Simulation summary

Calculations on MgZn3O4 (Pmm2) (-2% biaxial strain in the (001) plane) with GGA-PBEsol yield a longest center-to-vertex distance in the O coordination polyhedron of 1.976 Å and a perpendicular strain ε_⊥ along the (001) normal of 3.006 %.
With GGA-PBEsol, we obtain for orthorhombic VCuLiO4 (-3% (010) biaxial strain) a longest center-to-vertex distance in the O coordination polyhedron of 2.061 Å.
Calculations on Ti2HfPb3O9 (Cmmm) with r²SCAN yield a longest center-to-vertex distance in the O coordination polyhedron of 2.083 Å.
With GGA-PBE, we obtain for Ti2ZrBa3O9 (Cmmm) (uniaxial [100] strain of -3%) a longest center-to-vertex distance in the O coordination polyhedron of 2.099 Å and a strain averaged over the two transverse directions of 0.746 %.
Calculations on InLiOTe (Pmm2) (-1.6% (001) biaxial strain) with DFT-LDA yield a longest center-to-vertex distance in the O coordination polyhedron of 2.109 Å.
With GGA-PBE, we obtain for TiHfPb2O6 (Pmm2) (-1.2% (100) biaxial strain) a longest center-to-vertex distance in the O coordination polyhedron of 2.087 Å.
Calculations on HfGe2SiO8 (Pmmm) with GGA-PBEsol yield a longest center-to-vertex distance in the O coordination polyhedron of 2.025 Å.
With GGA-PBEsol, we obtain for ordered Sn0.25Ge0.75O2 (Immm) a longest center-to-vertex distance in the O coordination polyhedron of 2.029 Å.
With GGA-PBEsol, we obtain for GaAlIn2O6 (Cm) (+1.5% (001) biaxial strain) a longest center-to-vertex distance in the O coordination polyhedron of 1.877 Å and a perpendicular strain ε_⊥ along the (001) normal of -0.957 %.
Calculations on Ti3SrBa2O9 (Cmm2) with GGA-PBEsol yield a longest center-to-vertex distance in the O coordination polyhedron of 1.995 Å.
With GGA-PBEsol, we obtain for TiHfO2S2 (Cmmm) (at a pressure of 4 GPa) a longest center-to-vertex distance in the O coordination polyhedron of 2.094 Å and a volume strain ε_V of -2.524 %.
With GGA-PBE, we obtain for W2MoO9 (Cmmm) a longest center-to-vertex distance in the O coordination polyhedron of 1.921 Å.